Ti2N (P42/mnm), Cl_i migration, at the energy minimum Cl displaces one N atom and sits on its lattice site; RPBE on rescaled r2SCAN geometries (remark: not checked against measurements; the lowest interstitial has a host atom off its site, which may take a high barrier to reach; in the undisturbed crystal it would dissolve less, bind to vacancies more strongly and perhaps move faster; reaching this path from the most stable site may cost more); diffusion barrier along [001] without ZPE correction 0.24 eV; energy barrier for [001] diffusion with zero-point vibrational energy from r2SCAN 0.22 eV